First-principles data

Task: estimate the GGA-PBEsol result for the point defect Co_Si in beta-SiC (zero net charge, N↑ − N↓ = 1) (remark: rough, as its spin state depends on the k-points).
Answer: Co–C interatomic distance (4 closest C neighbours) 1.90 Å